DFT results

ZnGa<sub>2</sub>SiAs<sub>4</sub> (I-42m), hole transport by r2SCAN + spin-orbit coupling => (PF/τ)_max (300 K) 9.0 ×10¹⁰ W/(m K² s), (PF/τ)_max (600 K) 32 ×10¹⁰ W/(m K² s), (PF/τ)_max (900 K) 62 ×10¹⁰ W/(m K² s)
YSbSe<sub>3</sub> (P2<sub>1</sub>/m) by r2SCAN+rVV10 => root-mean-square displacement of Y along one axis at 298 K 0.104 angstrom, root-mean-square displacement of Sb along one axis at 298 K 0.113 angstrom, root-mean-square displacement of Se along one axis at 298 K 0.108 angstrom
Sr2TiO3F2 (P4/nmm) by DFT-r2SCAN => Sr c-axis RMS displacement at 298 K 0.092 angstrom, Sr RMS displacement ⊥ c at 298 K 0.085 angstrom, Ti c-axis RMS displacement at 298 K 0.079 angstrom, Ti RMS displacement ⊥ c at 298 K 0.067 angstrom, O c-axis RMS displacement at 298 K 0.108 angstrom, O RMS displacement ⊥ c at 298 K 0.094 angstrom
TbTaO4 (C2/c), at 300 K by DFT-r2SCAN => frequency ω at which the normalized cumulative κ<sub>L</sub> of 100 nm grains reaches 50% 87 cm⁻¹, frequency ω at which the normalized cumulative κ<sub>L</sub> of 100 nm grains reaches 90% 362 cm⁻¹